Calculated properties

Q: What does r2SCAN+rVV10 give for In(NMe2)3 adsorbed on hydroxylated α-Al2O3(0001), with 15.3 bridging OH per nm² (coverage 0.73 per nm², intact)?
A: The shortest In-O bond length between adsorbate and surface is 2.20 angstrom, the minimum H-bond length, surface O-H···N (H···acceptor distance) is 1.65 angstrom, the largest In-N bond length change upon adsorption is 0.100 angstrom and the largest C-N bond length change upon adsorption is 0.010 angstrom.

Q: What does r2SCAN+rVV10 give for (3-dimethylaminopropyl)dimethylindium adsorbed on hydroxylated β-Ga2O3(010), with 5.8 terminal OH and 5.8 bridging OH per nm² (molecular adsorption, coverage 0.73 nm⁻²) (remark: partly dissociated, with a bond stretched by over 18%; a bond of the surface opens)?
A: The shortest In-O bond length between adsorbate and surface is 2.17 angstrom, the shortest C-Ga bond length between adsorbate and surface is 2.00 angstrom, the largest In-C bond length change upon adsorption is 1.266 angstrom and the largest In-N bond length change upon adsorption is 0.036 angstrom.